When CI2Se4 (space group Pna21, no. 33) (P = 4 GPa) is calculated with HISS, the calculated lowest direct bandgap is 2.431 eV and the hole effective mass (harmonic mean over directions) is 1.377 m₀.
We ran DFT-r2SCAN on CoCN2 (space group P63/mmc, no. 194) and found that its V/N is 8.8 Å³/atom.